HSE06 run on amorphous Ga-Zn oxide (Ga:Zn = 1:2), O vacancy (charge +1; the missing O was bonded to 4 Zn; nearest metals Zn at 1.8 Å, Zn at 2.2 Å, Zn at 2.2 Å, Zn at 2.5 Å and Zn at 3.3 Å) (remark: not checked against measurements; a learned potential made the glass; it may ionize in a larger cell) finished: energy relative to the average of the states with one more and one fewer electron (positive means this form is never stable) = 1.02 eV